| formula | space group | functional | energy of formation [eV per atom] |
|---|---|---|---|
| Rb2TaNbO6 | Amm2 | MACE-MPA-0+D3(BJ) (machine-learned potential) | -2.69 |